Computed values

Compound, Space group, Theory, "Near-Fermi-level density of states (DOS, window half-width ≈ 0.4 eV) [states/eV per atom]"
GaIn5Rh4Ru2, I4mm, LDA+SOC, 0.440